Simulation summary

1. tetragonal Cs3Co3FeO8 [P-4]: r2SCAN+U average volume per atom 19 A^3/atom
2. V2Ni3Pt3 [R-3m]: DFT-r2SCAN net magnetic moment μ 0.1 μ_B/atom
3. Li2Sc4InAl [P4/mmm]: DFT-PBE ρ_calc 3.34 g/cc, energy above the convex hull of competing phases 28 meV atom⁻¹, E_coh 3.43 eV/atom, Fermi-level density of states 0.95 per eV per atom
4. orthorhombic ordered Cs0.8Rb0.2Cl [Cmcm]: DFT-PBE calculated bandgap energy 4.5 eV
5. Mn2GeO4 [Fd-3m]: DFT-PBE average volume per atom 11 A^3/atom
6. rhombohedral Ca6MoTeO12 [R-3]: DFT-r2SCAN E_f -2.8 eV/atom
7. SiClF3 [R3m]: r2SCAN+D4 ρ_calc 2.00 g/cc, energy above the convex hull of competing phases 24 meV atom⁻¹
8. monoclinic MoRe5B2 [Cm], no spin: DFT-r2SCAN shear modulus of elasticity 176 GPa, elastic modulus 458 GPa
9. NaCdSb [F-43m]: r2SCAN+rVV10 calculated Eg (direct) 0.08 eV
10. orthorhombic ordered Cs0.75Li0.25Sn [Cmcm]: DFT-r2SCAN average volume per atom 46 A^3/atom
11. tetragonal KIr4B4 [P42/n]: DFT-PBE E_f -0.2 eV/atom
12. trigonal CdSb4Te7 [P-3m1]: optB86b-vdW ρ_calc 6.50 g/cc, Fermi-level density of states 0.00 per eV per atom
13. rhombohedral Mg6Ni3Ru [R32]: DFT-r2SCAN E_f 0.0 eV/atom
14. hexagonal LuPdP [P-62m]: DFT-r2SCAN net magnetic moment μ 0.0 μ_B/atom
15. hexagonal NbFeGa [P-62m]: DFT-r2SCAN (remark: the magnetic order is undecided) maximum local magnetic moment 2.61 μB, spontaneous magnetization 0.17 T, unsigned degree of spin polarisation at EF 15 %, ferromagnetic stabilization energy relative to the lowest competing magnetic order -89.9 meV per magnetic atom
16. monoclinic Cs3FeO3 [C2/m]: r2SCAN+rVV10 average volume per atom 23 A^3/atom